C2FeMnY4Zn2 (I4/mmm) by PET-OMat-S (machine-learned potential) (remark: doubtful: the cell and its end members may not have kept one structure) → energy of mixing from Y2FeZnC and Y2MnZnC in the P4/mmm structure -2.028 meV/atom